Within rev-vdW-DF2, Ru(CO)4 on O/Ru(0001) at an O precoverage of 7.9 atoms/nm² (supercell area of 1.02 nm²) is found to have a shortest Ru(adsorbate)–Ru(surface) bond length of 2.64 Å, a closest C(ads)–Ru(surf) contact of 2.03 Å, a max. Ru-C bond length (adsorbate) of 1.97 Å, a max. C-O bond length (adsorbate) of 1.23 Å and a Ru-O bond length of the adsorbed species of 2.26 Å.